Computed values

ZrTiSnS$_{6}$ in No. 156 by r²SCAN+D3(BJ) => a 3.588 angstrom, lattice constant c 17.47 angstrom, mass density 3.838 g cm⁻³, mean nearest-neighbor separation 2.519 angstrom
MoNbCN in No. 11 by PET-OMat-S (machine-learned potential) => softest optical mode frequency at q = 0 (negative if unstable) 109.1 cm⁻¹
Sn2O3 in P21/c, on the lattice of Pb2O3 by HSE06 => calculated direct gap E$_{g}$,dir 2.306 eV
BaPdAsO$_{6}$ in No. 149 by SevenNet-0 (machine-learned potential) => modulus of rigidity (Hill average) 31.71 GPa, Hill-averaged Young's modulus 85.01 GPa, elastic tensor component C$_{11}$ 159.8 GPa, elastic tensor component C$_{12}$ 95.55 GPa, elastic tensor component C$_{13}$ 52.13 GPa, elastic tensor component C$_{33}$ 111.0 GPa
Ta$_{3}$W in No. 63, using the V$_{3}$W cell parameters by r2SCAN => λ$_{ep}$ 0.548, 300 K electron mean free path 8.833 nm
Sc$_{3}$CuO$_{6}$ in No. 2, (010)-plane biaxial strain: +1.5% by PBEsol (remark: doubtful) => mean clamped-ion dielectric constant 7.117, zero-frequency electronic refractive index (directional average) 2.668
BaPb$_{2}$F$_{6}$ in No. 71 by SevenNet-0 (machine-learned potential) => softest optical mode frequency at q = 0 (negative if unstable) 38.24 cm⁻¹
Ga$_{2}$Se$_{2}$Te in No. 166, (0001)-plane biaxial strain: -0.5% by SCAN => density of states within about 0.2 eV of the Fermi energy 0.259 states/eV per atom
Li$_{6}$H$_{5}$F in No. 12 by PBEsol => ε$_{s}$ 11
lonsdaleite silicon, +1% [0001] uniaxial strain by PBEsol => softest optical mode frequency at q = 0 (negative if unstable) 98.26 cm⁻¹, average lattice thermal conductivity at room temperature 100.0 W/(m·K), lattice thermal conductivity perpendicular to the c axis at room temperature 103.7 W/(m·K), c-axis phonon thermal conductivity κ$_{ph}$ at room temperature 92.81 W/(m·K), direction-averaged lattice contribution to the thermal conductivity at room temperature with every element isotopically pure 104.8 W/(m·K) [measured: unstrained Si (Fd-3m): thermal conductivity 149 W/(m K) (from heat flux at 100 K/cm gradient); unstrained Si (diamond, Fd-3m): thermal conductivity 1.48 W/(cm K) (300 K), thermal conductivity 1.5 W/(cm K), or 150 W/(m K)]
aluminum niobate (AlNbO$_{4}$) in No. 216, at p = 4 GPa by PET-OMAD-S+D3(BJ) (machine-learned potential) => cell volume per atom 23 Å³/atom
FrCs$_{4}$HBr$_{4}$ in No. 87 by PBEsol => enthalpy of formation -1.5 eV atom⁻¹